With r2SCAN+rVV10, we obtain for the etch step Cl2(g) → Cl (on a further Ge) + Cl (on a further Ge), with the surface's Ge-Ge and Ge-Ge parted, and Ge-H formed (the first reaction of Cl2 near the Ge-Ge back bond of (*Ge)2GeCl2; once the site has reacted with 1 HCl) on Ge(111) surface with each topmost Ge atom bonded to one H atom (computational cell spanning 1.25 nm² in the surface plane) a scissile Cl–Cl bond length in the transition-state geometry of 2.55 Å.